Calculated properties

| Formula | Symmetry | Method | Result |
|---|---|---|---|
| AuPd2Mg8 | C2/m | DFT (r2SCAN) | average Bader volume per Mg atom 7.6 Å3; average Bader volume per Pd atom 49.0 Å3; average Bader volume per Au atom 50.3 Å3 |
| LaI4 | P-1 | r2SCAN+rVV10 | average Bader volume per La atom 22.6 Å3; average Bader volume per I atom 47.0 Å3 |
| Hf2Fe3Ga4 | Fmmm | DFT (r2SCAN) | average Bader volume per Hf atom 14.6 Å3; average Bader volume per Fe atom 13.4 Å3; average Bader volume per Ga atom 16.2 Å3 |
| GdPd2In | Fm-3m | DFT (r2SCAN) | average Bader volume per Gd atom 16.1 Å3; average Bader volume per Pd atom 21.4 Å3; average Bader volume per In atom 19.5 Å3 |
| GaPtRh2Sc4 | R-3m | DFT (r2SCAN) | average Bader volume per Sc atom 10.5 Å3; average Bader volume per Rh atom 24.6 Å3; average Bader volume per Pt atom 26.1 Å3; average Bader volume per Ga atom 22.0 Å3 |
| Pd2RhSr6 | P2_1/c | DFT (r2SCAN) | average Bader volume per Sr atom 28.5 Å3; average Bader volume per Rh atom 44.5 Å3; average Bader volume per Pd atom 51.2 Å3 |
| Pt3Mo | P4/mmm | DFT (r2SCAN) | average Bader volume per Mo atom 12.4 Å3; average Bader volume per Pt atom 16.1 Å3 |
| Y4SbAs2Te | P2/m | r2SCAN+rVV10 | average Bader volume per Y atom 16.2 Å3; average Bader volume per Sb atom 40.6 Å3; average Bader volume per As atom 34.5 Å3; average Bader volume per Te atom 39.5 Å3 |
| C18H14N2O4 | P-1 | r2SCAN+rVV10 | average Bader volume per C atom 9.5 Å3; average Bader volume per H atom 5.3 Å3; average Bader volume per O atom 17.8 Å3; average Bader volume per N atom 13.6 Å3 |
| Zn3Pd5 | Pbam | DFT (r2SCAN) | average Bader volume per Pd atom 16.2 Å3; average Bader volume per Zn atom 11.0 Å3 |
| Au4Ca3P2 | C2/m | DFT (r2SCAN) | average Bader volume per Ca atom 13.4 Å3; average Bader volume per Au atom 26.4 Å3; average Bader volume per P atom 23.3 Å3 |
| In2Au2Ba | C2/m | DFT (r2SCAN) | average Bader volume per Ba atom 27.9 Å3; average Bader volume per Au atom 28.6 Å3; average Bader volume per In atom 25.0 Å3 |
| AlGa2N3 | Imm2 | DFT (r2SCAN) | average Bader volume per Ga atom 9.2 Å3; average Bader volume per Al atom 3.8 Å3; average Bader volume per N atom 14.7 Å3 |
| MnCoSe4 | P2/m | r2SCAN+rVV10 | average Bader volume per Co atom 10.2 Å3; average Bader volume per Mn atom 10.1 Å3; average Bader volume per Se atom 23.8 Å3 |
| IrBa3TlO6 | R-3c | DFT (r2SCAN) | average Bader volume per Tl atom 19.9 Å3; average Bader volume per Ba atom 23.0 Å3; average Bader volume per Ir atom 12.6 Å3; average Bader volume per O atom 13.2 Å3 |
| Zn4Ni15Ge | P4/mmm | DFT (r2SCAN) | average Bader volume per Ni atom 11.1 Å3; average Bader volume per Zn atom 10.4 Å3; average Bader volume per Ge atom 12.2 Å3 |